Calculations on a C–C defect pair (C_O–C_O) in ordered Hf₀.₅Zr₀.₅O₂ (Pc, no. 7) (polar orthorhombic polymorph, Hf/Zr ordered in alternate (001) layers, net charge -2, O sites with coordination shells [2 × Hf at 2.12–2.24 Å + 2 × Zr at 2.15–2.26 Å] and [2 × Zr at 2.03–2.16 Å + 1 × Hf at 2.13 Å]) with r2SCAN (remark: such values missed their lab check, which had only other elements) yield a Zr 3d XPS binding energy shift from the pristine host (initial-state approximation, one atom 2.0 Å away from the defect center) of -1.53 eV, a Zr 3d XPS binding energy shift from the pristine host (initial-state approximation, one atom 2.4 Å away from the defect center) of -0.69 eV and a Zr 3d XPS binding energy shift from the pristine host (initial-state approximation, one atom 2.9 Å away from the defect center) of -0.66 eV.
Calculations on a Si–O defect pair (Si_Zr–Oᵢ) in baddeleyite (ZrO₂) (net charge 0 e) with r2SCAN (remark: such values missed their lab check, which had only other elements) yield an initial-state Zr 3d ΔBE referenced to the defect-free host (1 atom, distance to defect center 3.2 Å, algebraic minimum over 2 nonequivalent sites at that distance) of 0.04 eV, an initial-state Zr 3d core-level binding energy shift relative to the pristine crystal for an atom 3.2 Å from the defect center (higher value of 2 inequivalent site types at that distance) of 0.22 eV, a Zr 3d XPS binding energy shift from the pristine host (initial-state approximation, one atom 3.6 Å away from the defect center) of 0.13 eV, an initial-state Zr 3d ΔBE referenced to the defect-free host (1 atom, distance to defect center 3.8 Å, algebraic minimum over 2 nonequivalent sites at that distance) of -0.30 eV and an initial-state Zr 3d core-level binding energy shift relative to the pristine crystal for an atom 3.8 Å from the defect center (higher value of 2 inequivalent site types at that distance) of -0.02 eV.